ωB97X-D3(BJ) run on the gas-phase abstraction IrCl(CO)3 + H → Ir(CO)3 + HCl finished: reaction entropy at 298 K and 1 bar = 46.9 J/(mol K), zero-point contribution to the reaction enthalpy = 10.7 kJ/mol